At the r²SCAN + Landauer transport level, the Σ9(221)[11̄0] STGB in CsCl-type RuAl with Mn substituted for Al (3.75 solute atoms per nm²) (remark: this method missed its lab check on pure metals' clean boundaries; the solute hardly binds there; the solute's site lies off the boundary plane; what a magnetic solute adds depends strongly on the functional; may not be converged) shows a specific resistance of one spin channel alone (spin up) of 2.45 fΩ m² and a specific resistance of one spin channel alone (spin down) of 2.22 fΩ m².
At the LDA + Landauer transport level, Co at the Σ19 (331)[1-10] symmetric tilt grain boundary in fcc Cu (substituting for Cu, 3.59 solute atoms per nm²) (remark: the same calculation in r2SCAN missed its lab check on pure metals' clean boundaries; the solute hardly binds there; the solute's site lies off the boundary plane; what a magnetic solute adds depends strongly on the functional; may not be converged) shows a specific resistance of one spin channel alone (spin up) of 0.515 fΩ m² and a specific resistance of one spin channel alone (spin down) of 1.17 fΩ m².